When a native O interstitial in breyite (CaSiO<sub>3</sub>) (P-1) (at the chemical potential limit most favorable to the defect) is calculated with r2SCAN with HSE06 band edges, the charge-state +2 formation energy (E<sub>F</sub> at the VB maximum) is 1.41 eV, the charge-state +1 formation energy (E<sub>F</sub> at the VB maximum) is 1.64 eV, the charge-state 0 formation energy (E<sub>F</sub> at the VB maximum) is 2.73 eV, the charge-state -1 formation energy (E<sub>F</sub> at the VB maximum) is 5.71 eV and the charge-state -2 formation energy (E<sub>F</sub> at the VB maximum) is 8.80 eV. When the (010) surface of CsHg5Cl11 (C2/m) (ending in 2 Cl over 2 Hg, from the bulk band edges) is calculated with DFT-HSE06, the IP is 8.1 eV. We ran DFT-r2SCAN on Ca(OH)Cl(10-10) (P6<sub>3</sub>mc) (terminated by half a layer of O<sub>2</sub>H<sub>2</sub>, with CaCl beneath) and found that its filled surface-state position with respect to the VB maximum is 0.78 eV and its azimuthally averaged tensile surface stress is 0.5 N/m. We ran r2SCAN with HSE06 band edges on B on the Al site in YAB (YAl<sub>3</sub>(BO<sub>3</sub>)<sub>4</sub>) (R32) (at the chemical potential limit most favorable to the defect) (remark: further charges may be stable) and found that its defect formation energy E^f for a mid-gap Fermi level is 2.68 eV. We ran DFT-r2SCAN on NbMnGe(0001) (P-62m) (Mn<sub>3</sub>Ge<sub>2</sub>-terminated, with Nb<sub>3</sub>Ge beneath) and found that its work function φ is 4.2 eV. When the (110) surface of Ga4GeSb2Te (I-42m) (ending in half a plane of Sb over Ga, from the bulk band edges) is calculated with DFT-HSE06, the electron affinity is 4.3 eV. We ran r2SCAN with HSE06 band edges on substitutional vanadium on the Na site in Na<sub>3</sub>AgO<sub>2</sub> (Ibam) (8g (0, 0.26, 0.25)) (remark: further charges may be stable) and found that its number of unpaired electrons per defect of charge +3 is 1, its number of unpaired electrons per defect of charge +2 is 2, its number of unpaired electrons per defect of charge 0 is 2, its number of unpaired electrons per defect of charge -1 is 1 and its number of unpaired electrons per defect of charge -2 is 0.00. When O on the N site in sinoite (Si<sub>2</sub>N<sub>2</sub>O) is calculated with DFT-HSE06 (remark: shallow levels aren't counted), the highest stable q is 1 e. We ran DFT-r2SCAN on a random alloy of Zr<sub>x</sub>Nb<sub>1−x</sub>O<sub>2</sub> (x = 0.875) (P2<sub>1</sub>/c) and found that its heat of mixing is 9.8 meV atom⁻¹, its enthalpic interaction parameter is 0.268 eV per shared site, its total spin moment per atom is 0.00 μ_B/atom, its volumetric mass density is 5.83 g/cm³ and its (V − V<sub>Vegard</sub>)/V<sub>Vegard</sub> is 0.3 %. We ran r2SCAN+rVV10 on Ba<sub>2</sub>ZnAs<sub>2</sub>(010) (Ibam) (Ba-terminated, with As beneath) and found that its surface relaxation Δz of the outer Ba atoms (relative to the slab center, outward positive) is -0.03 Å. When II-Ni<sub>4</sub>Nb<sub>2</sub>O<sub>9</sub>(001) (terminated by half a layer of Ni, with O beneath) is calculated with r2SCAN+U, the unoccupied surface-state position below the conduction band edge is 0.71 eV and the azimuthally averaged tensile surface stress is -1.8 N/m. We ran DFT-HSE06 on KCa(NH<sub>2</sub>)<sub>3</sub>(001) (P2<sub>1</sub>/c) (H-terminated, with NH (out of NH<sub>3</sub>), 2 H (out of NH<sub>3</sub>), N and K beneath, from the bulk band edges) and found that its IP is 5.0 eV. We ran r2SCAN with HSE06 band edges on substitutional Cl on the S site in Ag<sub>2</sub>GeS<sub>3</sub> (Cmc2<sub>1</sub>) (site multiplicity 8, Wyckoff letter b, coordinates 0.16, 0.2, 0.39) (remark: further charges may be stable) and found that its PL FWHM (300 K, hole capture, initial charge -1) is 0.39 eV. We ran r2SCAN+rVV10 with HSE06 band edges on S on P's site in K4BeP2 (R-3m) (in the growth that favours it most) (remark: further charges may be stable) and found that its charge-state +1 formation energy (E<sub>F</sub> at the VB maximum) is -0.46 eV. When migration of the Ge interstitial in 3C-SiC (charge state 0) is calculated with DFT-HSE06 (remark: this method missed its lab check), the ΔE<sub>m</sub> for three-dimensional migration is 1.92 eV. When rock-salt HoSe(100) (Fm-3m) (HoSe-terminated, with HoSe beneath) is calculated with DFT-r2SCAN, the azimuthally averaged tensile surface stress is 2.7 N/m. When Ca on Ga's site next to Ge on Ga's site in β-Ga2O3 (C2/m) is calculated with PBE0, the (0/+1) level relative to the valence band maximum is 0.88 eV. When C<sub>14</sub>H<sub>9</sub>F<sub>3</sub>N<sub>3</sub> (P-1) is calculated with r2SCAN+rVV10, the distance to the convex hull is 354 meV atom⁻¹, the atomisation energy per atom is 5.21 eV per atom and the volumetric mass density is 1.57 g/cm³. We ran DFT-r2SCAN on RhSn<sub>2</sub>(001) (Cmce) (terminated by 2 Sn, with Sn beneath) and found that its work function φ is 4.5 eV. We ran DFT-r2SCAN on the (10-1) surface of La3AlCrS7 (P21) (ending in 0.5 S (out of LaS) over half a plane of Cr, S, S, LaS0.5 (out of LaS) and LaS) and found that its surface relaxation Δz of the outer S atoms (relative to the slab center, outward positive) is -0.28 Å. When the (001) surface of RbLiF2 (C2/c) (ending in Rb over F, from the bulk band edges) is calculated with DFT-HSE06, the IP is 8.0 eV. When the (101) surface of AgGaTeS (I212121) (ending in Te over Ga, from the bulk band edges) is calculated with r2SCAN+rVV10, the IP is 5.5 eV. When substitutional F on the O site adjacent to substitutional Ga on the Sn site in rutile SnO<sub>2</sub> (P4<sub>2</sub>/mnm) is calculated with PBE0, the E<sub>bind</sub> (F<sub>O</sub><sup>+1</sup> + Ga<sub>Sn</sub><sup>0</sup> -> (F<sub>O</sub>-Ga<sub>Sn</sub>)<sup>+1</sup>, energy cost of separating the pair) is 0.49 eV and the E<sub>bind</sub> (F<sub>O</sub><sup>+1</sup> + Ga<sub>Sn</sub><sup>-1</sup> -> (F<sub>O</sub>-Ga<sub>Sn</sub>)<sup>0</sup>, energy cost of separating the pair) is 0.79 eV. When the (001) surface of SrAu3Ga4 (P4/mmm) (ending in half a plane of Sr over Au) is calculated with DFT-r2SCAN, the work function φ is 2.1 eV. We ran DFT-r2SCAN on a dilute Sb solute in L21 MgNi<sub>2</sub>Sn (remark: it replaces Sn) and found that its heat of solution ΔH<sub>sol</sub> at the solubility limit is 0.45 eV and its solute-induced volume change is 0.0 Å³ per solute atom. We ran r2SCAN with HSE06 band edges on substitutional F on the O site in scheelite-type CaSeO<sub>4</sub> and found that its (-1/0) level relative to the valence band maximum is 3.16 eV and its (-1/0) level's depth below the conduction band minimum is 2.62 eV. When a random alloy of Zn<sub>x</sub>Mg<sub>1−x</sub>GeO<sub>3</sub> (x = 0.25) (R-3) is calculated with DFT-r2SCAN, the heat of mixing is -0.8 meV atom⁻¹, the enthalpic interaction parameter is -0.021 eV per shared site, the volumetric mass density is 5.29 g/cm³ and the (V − V<sub>Vegard</sub>)/V<sub>Vegard</sub> is 0.0 %. We ran r2SCAN with HSE06 band edges on interstitial H in ullmannite-type IrSbSe (P2<sub>1</sub>3) (at the chemical potential limit most favorable to the defect) and found that its charge-state +1 formation energy (E<sub>F</sub> at the VB maximum) is 0.53 eV, its charge-state 0 formation energy (E<sub>F</sub> at the VB maximum) is 2.28 eV and its charge-state -1 formation energy (E<sub>F</sub> at the VB maximum) is 3.49 eV. When the (001) surface of Cu3(AsO4)2 (P-1) (ending in 2 O over Cu, from the bulk band edges) is calculated with DFT-HSE06, the IP is 8.2 eV. We ran r2SCAN with HSE06 band edges on a native Si interstitial in HP2-SiS<sub>2</sub> and found that its number of unpaired electrons per defect of charge +4 is 0.00, its number of unpaired electrons per defect of charge +2 is 0.00, its number of unpaired electrons per defect of charge 0 is 0.00, its number of unpaired electrons per defect of charge -1 is 1 and its number of unpaired electrons per defect of charge -2 is 0.00. When substitutional N on the O site in CdZnO<sub>2</sub> (Pna2<sub>1</sub>) (4a (0.1, 0.14, 0.41), allowed μ<sub>i</sub> giving the lowest defect ΔH<sub>f</sub>) is calculated with r2SCAN with HSE06 band edges, the charge-state +1 formation energy (E<sub>F</sub> at the VB maximum) is 3.13 eV, the charge-state 0 formation energy (E<sub>F</sub> at the VB maximum) is 3.09 eV and the charge-state -1 formation energy (E<sub>F</sub> at the VB maximum) is 4.49 eV. When Hf on Si's site next to a vacancy of N in beta-Si3N4 (P63/m) is calculated with DFT-HSE06, the metastable (+2/+3) level relative to the valence band maximum is 0.42 eV, the metastable (+2/+3) level's depth below the conduction band minimum is 5.36 eV, the metastable (+1/+2) level relative to the valence band maximum is 0.13 eV and the metastable (+1/+2) level's depth below the conduction band minimum is 5.65 eV.